{"formula": "(101) surface of α-cristobalite SiO₂ with 4.9 Q³ silanols/nm²", "case": "band of the O-H stretch of weakly hydrogen-bonded OH bonded to Si (the higher in wavenumber of 2 such; 2 modes per cell) at the reacting site before the step O-H* + SiH3(NiPr2) → O-SiH3* + HNiPr2, 1.6 nm² cell", "xc": "PBEsol", "remark": "such values missed their lab check in r2SCAN+rVV10", "mean harmonic wavenumber weighted by IR intensity [cm-1]": 3588}
{"formula": "hydrogen-terminated silicon (100)-(2×1) with one hydrogen atom at each end of every dimer", "case": "band of the antisymmetric C-H stretch of CH2 bonded to two C (one mode per cell) at the reacting site after the step Si-H* + Ru(EtCp)(dmpd) → Si-Ru(EtCp)* + Hdmpd (dmpd = 2,4-dimethylpentadienyl), 1.2 nm² cell", "xc": "PBEsol", "remark": "the product may have lower forms", "harmonic frequency ω [cm-1]": 2958}
{"formula": "bare Ir(111) surface", "case": "band of the antisymmetric Ir-O stretch of O bonded to three Ir (2 modes per cell) at the reacting site after the step OH* → O* + H* (earlier: OH is adsorbed alone), 1.0 nm² cell", "xc": "r²SCAN+rVV10", "remark": "such values missed their lab check in r2SCAN+rVV10; the product may have lower forms", "mean harmonic wavenumber weighted by IR intensity [cm-1]": 377, "harmonic vibrational frequency upon H-to-D isotopic substitution [cm-1]": 377}
{"formula": "zinc-blende gallium antimonide", "case": "oxygen-on-antimony substitution (O_Sb), charge +1, C3v symmetry, local vibrational mode: the 3rd highest of 3, in a phonon gap", "xc": "r2SCAN", "remark": "its lab check passed, but had no case like this", "harmonic frequency ω [cm-1]": 176, "harmonic vibrational frequency (64-site supercell, single k-point) [cm-1]": 176, "harmonic LVM frequency with the defect's ¹⁶O replaced by ¹⁸O [cm-1]": 174}